Calculated properties

Q: What does OFR2 give for cubic RuCoGaGe (F-43m)?
A: The average volume per atom is 12.6 Å³/atom.

Q: What does PBEsol give for rhombohedral NaPSe2 (R3m)?
A: The average volume per atom is 21.2 Å³/atom.